Simulation summary

palmierite-type Ba3Nb2O8, +1% (0001) biaxial strain, out-of-plane dimension fixed; revTPSS (remark: doubtful); hole mass (harmonic mean over directions): 3.254 m_e
Al3GaBP5 [Cm], -2% uniaxial deformation along [001]; DFT (r2SCAN); hole mass (harmonic mean over directions): 0.310 m_e; energy relative to the unstrained cell: 2.779 meV/atom; uniaxial stress, positive in tension: -2.351 GPa
scandium gallium tantalum oxide (ScGaTa2O8) [Cm]; DFT (r2SCAN) (remark: doubtful); hole mass (harmonic mean over directions): 2.803 m_e
PbMgYTaO6 [F-43m]; optB86b-vdW (remark: doubtful); hole mass (harmonic mean over directions): 1.360 m_e